Computed values

Calculations on BiMg2O2(AsO4) in #63 with DFT-r2SCAN yield a crystal elongation from the Wulff construction of 1.24, a flatness of the equilibrium crystal habit of 1.056, a relative area of the most exposed facet family in the Wulff construction of 38 %, an average surface energy γ_avg of the Wulff particle of 0.85 J/m^2, an E_f of a 5 nm nanoparticle of -1.989 eV per atom and a Wadell sphericity of the Wulff polyhedron of 0.92.
Calculations on Ruddlesden–Popper Ba3Zr2O7 with r²SCAN+rVV10 yield a crystal elongation from the Wulff construction of 1, a flatness of the equilibrium crystal habit of 1.53, a relative area of the most exposed facet family in the Wulff construction of 43 %, an average surface energy γ_avg of the Wulff particle of 1.05 J/m^2, an E_f of a 5 nm nanoparticle of -3.398 eV per atom and a Wadell sphericity of the Wulff polyhedron of 0.868.
With r²SCAN+rVV10, we obtain for Cu6ZnGe in #187 a crystal elongation from the Wulff construction of 1.07, a flatness of the equilibrium crystal habit of 1, a relative area of the most exposed facet family in the Wulff construction of 40 %, an average surface energy γ_avg of the Wulff particle of 1.546 J/m^2, an E_f of a 5 nm nanoparticle of 0.111 eV per atom and a Wadell sphericity of the Wulff polyhedron of 0.94.
Calculations on ScGeTe4 in #36 with r²SCAN+rVV10 yield a crystal elongation from the Wulff construction of 1.67, a flatness of the equilibrium crystal habit of 1.49, a relative area of the most exposed facet family in the Wulff construction of 34 %, an average surface energy γ_avg of the Wulff particle of 0.302 J/m^2, an E_f of a 5 nm nanoparticle of -0.493 eV per atom and a Wadell sphericity of the Wulff polyhedron of 0.86.
With r²SCAN+rVV10, we obtain for PbBiO2Cl in #63 a crystal elongation from the Wulff construction of 1.25, a flatness of the equilibrium crystal habit of 1.29, a relative area of the most exposed facet family in the Wulff construction of 24 %, an average surface energy γ_avg of the Wulff particle of 0.59 J/m^2, an E_f of a 5 nm nanoparticle of -1.403 eV per atom and a Wadell sphericity of the Wulff polyhedron of 0.94.
Calculations on Zr2TiN in #71 with DFT-r2SCAN yield a crystal elongation from the Wulff construction of 1.04, a flatness of the equilibrium crystal habit of 1.12, a relative area of the most exposed facet family in the Wulff construction of 41.5 %, an average surface energy γ_avg of the Wulff particle of 1.95 J/m^2, an E_f of a 5 nm nanoparticle of -0.767 eV per atom and a Wadell sphericity of the Wulff polyhedron of 0.91.
Calculations on Nb5Si3 in P63/mcm with DFT-r2SCAN yield a crystal elongation from the Wulff construction of 1, a flatness of the equilibrium crystal habit of 1.254, a relative area of the most exposed facet family in the Wulff construction of 30 %, an average surface energy γ_avg of the Wulff particle of 2.22 J/m^2, an E_f of a 5 nm nanoparticle of -0.352 eV per atom and a Wadell sphericity of the Wulff polyhedron of 0.97.
Calculations on YHf2In4 in #139 with r²SCAN+rVV10 yield a crystal elongation from the Wulff construction of 1, a flatness of the equilibrium crystal habit of 1.07, a relative area of the most exposed facet family in the Wulff construction of 27 %, an average surface energy γ_avg of the Wulff particle of 1.456 J/m^2, an E_f of a 5 nm nanoparticle of -0.135 eV per atom and a Wadell sphericity of the Wulff polyhedron of 0.97.
With DFT-r2SCAN, we obtain for Hf2NiGa3 in #8 a crystal elongation from the Wulff construction of 1.01, a flatness of the equilibrium crystal habit of 1.03, a relative area of the most exposed facet family in the Wulff construction of 24.4 %, an average surface energy γ_avg of the Wulff particle of 1.72 J/m^2, an E_f of a 5 nm nanoparticle of -0.348 eV per atom and a Wadell sphericity of the Wulff polyhedron of 0.95.
Calculations on Sr2Mg5Ag5 in #47 with r²SCAN+rVV10 yield a crystal elongation from the Wulff construction of 1.11, a flatness of the equilibrium crystal habit of 1.01, an average surface energy γ_avg of the Wulff particle of 0.90 J/m^2, an E_f of a 5 nm nanoparticle of -0.021 eV per atom and a Wadell sphericity of the Wulff polyhedron of 0.96.
With DFT-r2SCAN, we obtain for Ta8Fe in #139 a crystal elongation from the Wulff construction of 1.01, a flatness of the equilibrium crystal habit of 1, an average surface energy γ_avg of the Wulff particle of 2.644 J/m^2, an E_f of a 5 nm nanoparticle of 0.379 eV per atom and a Wadell sphericity of the Wulff polyhedron of 0.96.
Calculations on ordered ScSe0.75S0.25 in #65 with r²SCAN+rVV10 yield a crystal elongation from the Wulff construction of 1.01, a flatness of the equilibrium crystal habit of 1.01, a relative area of the most exposed facet family in the Wulff construction of 67 %, an average surface energy γ_avg of the Wulff particle of 0.714 J/m^2, an E_f of a 5 nm nanoparticle of -1.795 eV per atom and a Wadell sphericity of the Wulff polyhedron of 0.81.